| formula | system | method | remark | Ea relative to separately adsorbed reactants [eV] |
|---|---|---|---|---|
| surface reaction MoH2(ads) + H(ads) → MoH(ads) + H2(ads) on Mo/N-terminated β-Mo2N(001) | - | rev-vdW-DF2 | this method missed its lab check | 0.97 |
| the reaction CH2C* + O* → CHC* + OH* on Ir(211) | - | rev-vdW-DF2 | this method missed its lab check; a lower path, on which other bonds change too, may exist | 1.64 |
| elementary step H2O* + Cl* → HCl* + OH* on Al/Co-terminated CoAl(110) | - | RPBE//rev-vdW-DF2 | - | 1.14 |
| reaction Ru(cymene)* + O* → Ru(cyclo[C(CH(CH2)(CH3))CHCHC(CH3)CHCH])* + OH* on Ru(10-15) | cymene: p-cymene | optB88-vdW//rev-vdW-DF2 | the same calculation in rev-vdW-DF2 missed its lab check | 1.58 |
| reaction H2* + O* → OH* + H* on Mo(321) | - | r²SCAN+rVV10//rev-vdW-DF2 | the same calculation in rev-vdW-DF2 missed its lab check | 0.96 |
| reaction SiCl* + H* → HCl* + Si* on Si-terminated C49-TiSi2(021) (axes a < c < b) | - | rev-vdW-DF2 | this method missed its lab check | 1.76 |
| the reaction Al(C2H5)3Cl* + Cu* → Al(C2H5)2Cl* + Cu(C2H5)* on Al-terminated θ-CuAl2(001) | - | r²SCAN+rVV10//rev-vdW-DF2 | the same calculation in rev-vdW-DF2 missed its lab check; the surface itself rearranges; the path may rise further; only an estimate, as no saddle converged | 0.50 |
| surface reaction Ru(OH)* + H* → Ru* + H2O* on the Al-terminated RuAl(100) surface | - | RPBE//rev-vdW-DF2 | a lower path, on which other bonds change too, may exist | 1.43 |